DFT results

compound & functional & result \\
\hline
gallium diffusion via O–Si⁴⁺–O around site 30 in SiO$_2$/Si(110) interface model E with net charge +1 (∠Si–O–Si = 169° and 150°) & HSE06 (VASP, on a learned potential's structure, mesh: 2) & formation energy ΔE$_f$ w.r.t. the atom in c-Si and a host carrying the same net charge 2.29 eV \\
oxygen left on a one-atom-thick rhodium overlayer on the (111) face of platinum by an exposure of 1.34 L to O$_2$ at 350 K & kinetic Monte Carlo on BEEF-vdW (VASP, runs: 64) & O coverage 0.29 ML \\
Co Σ11(113) with Si_Co at the tight GB site & r²SCAN (our DFT code, grain ang: 15, mesh ang: 45, relaxed ang: 10) & ΔE$_{seg}$ per defect 0.19 eV; grain-boundary energy γ$_{GB}$ 0.88 J/m² \\
O$_2$ on Pd(111) in the presence of 1/2 ML of O adatoms & BEEF-vdW (Quantum ESPRESSO, free layers: 2, k points: 12, layers: 4) & barrier to O$_2$ dissociation 1.86 eV; O$_2$ dissociative chemisorption energy 0.89 eV; electron work function prior to the arrival of O$_2$ 6.59 eV \\
a (20-21) grain boundary in Ru with C in hole 1 & r²SCAN (CP2K, on a learned potential's structure, transmission mesh ang: 130) & RA 0.547 fΩ m² \\
silicon atom jump along Si(0)-Si(II)-O at the interface between Si(110) and SiO$_2$ (model D, entry 25, with Si-Si distance 2.35 Å and Si-O-Si angle 134°) under an applied strain of -0.1% & r²SCAN (VASP, relaxed, arrangements: 6, force limit: 0.025) & formation energy referenced to the atom in crystalline Si 3.71 eV \\
substitutional C on Ge site 24 (7 Ti neighbors) in the amorphous Ti$_{0.50}$(Si,Ge)0.50 contact layer on Si$_{0.5}$Ge$_{0.5}$ (wide sample 6) & r²SCAN (VASP, relaxed, k points: 3) & E$_{seg}$ (bulk → site) -0.55 eV; change in electron Schottky barrier height -0.05 eV; change in volume relative to the undoped structure -15.9 Å3 \\
Si⁴⁺–O–Si⁴⁺ diffusion path of selenium across site 16 (Si–O–Si = 130°) in a-SiO$_2$ structure B at an applied strain of -2.1% & HSE06 (VASP, on relaxed structures, cutoff ev: 600, fock grid: Normal, force limit: 0.02) & migration barrier 1.00 eV \\